Computed values

Q: What does a study of an altermagnet's splitting in HSE06 (with r²SCAN's k-mesh correction) give for MnTiO(PO₄) (space group #15)?
A: The mean altermagnetic spin-splitting energy calculated with the HSE06 hybrid functional is 0.022 eV.

Q: What does a study of an altermagnet's splitting in HSE06 (with r²SCAN+U's k-mesh correction) give for ScMoO₃ (space group #161)?
A: The mean altermagnetic spin-splitting energy calculated with the HSE06 hybrid functional is 0.028 eV.

Task: estimate the a test of r²SCAN's magnetic order (no splitting calculated) result for TlCuFeSe₂ (space group #119).
Answer: mean altermagnetic spin-splitting energy calculated with the HSE06 hybrid functional 0.000 eV

Task: estimate the a study of an altermagnet's splitting in HSE06 (with r²SCAN+U's k-mesh correction) result for LiNiO2 (space group I41/amd) (remark: from a coarse k-mesh).
Answer: mean altermagnetic spin-splitting energy calculated with the HSE06 hybrid functional 0.024 eV

Task: estimate the a study of an altermagnet's splitting in HSE06 (with r²SCAN+U+rVV10's k-mesh correction) result for thallium manganese chloride (space group #62) (remark: from a coarse k-mesh).
Answer: mean altermagnetic spin-splitting energy calculated with the HSE06 hybrid functional 0.013 eV

Task: estimate the a study of an altermagnet's splitting in HSE06 (with r²SCAN's k-mesh correction) result for CuNiTe₂O₈ (space group #14) (remark: from a coarse k-mesh).
Answer: mean altermagnetic spin-splitting energy calculated with the HSE06 hybrid functional 0.050 eV

Q: What does a test of r²SCAN's magnetic order (no splitting calculated) give for CuHgO₂ (space group #14)?
A: The mean altermagnetic spin-splitting energy calculated with the HSE06 hybrid functional is 0.000 eV.

Q: What does a test of r²SCAN+U's magnetic order (no splitting calculated) give for LiMg₆CrO₈ (space group #123)?
A: The mean altermagnetic spin-splitting energy calculated with the HSE06 hybrid functional is 0.000 eV.

Q: What does a study of an altermagnet's splitting in HSE06 (with r²SCAN's k-mesh correction) give for Cu₃Au₂O₆ (space group #5) (remark: from a coarse k-mesh)?
A: The mean altermagnetic spin-splitting energy calculated with the HSE06 hybrid functional is 0.065 eV.

Task: estimate the a test of r²SCAN+rVV10's magnetic order (no splitting calculated) result for Fe₂VS₄ (space group #7).
Answer: mean altermagnetic spin-splitting energy calculated with the HSE06 hybrid functional 0.000 eV

Task: estimate the a study of an altermagnet's splitting in HSE06 (with r²SCAN's k-mesh correction) result for Ga₂ReO₆ (space group #136).
Answer: mean altermagnetic spin-splitting energy calculated with the HSE06 hybrid functional 0.067 eV

Q: What does a study of an altermagnet's splitting in HSE06 (with PBE+U's k-mesh correction) give for MnFeO3 (space group C2)?
A: The mean altermagnetic spin-splitting energy calculated with the HSE06 hybrid functional is 0.059 eV.

Task: estimate the a study of an altermagnet's splitting in HSE06 (with r²SCAN's k-mesh correction) result for NaLu2RuO6 (space group P21/c) (remark: from a coarse k-mesh).
Answer: mean altermagnetic spin-splitting energy calculated with the HSE06 hybrid functional 0.035 eV

Q: What does a study of an altermagnet's splitting in HSE06 (with r²SCAN+U's k-mesh correction) give for Fe2(AsO4)Cl (space group I41/a) (remark: from a coarse k-mesh)?
A: The mean altermagnetic spin-splitting energy calculated with the HSE06 hybrid functional is 0.213 eV.

Task: estimate the a test of r²SCAN's magnetic order (no splitting calculated) result for IrOF3 (space group Cc).
Answer: mean altermagnetic spin-splitting energy calculated with the HSE06 hybrid functional 0.000 eV

Q: What does a test of r²SCAN's magnetic order (no splitting calculated) give for belloite (Cu(OH)Cl)?
A: The mean altermagnetic spin-splitting energy calculated with the HSE06 hybrid functional is 0.000 eV.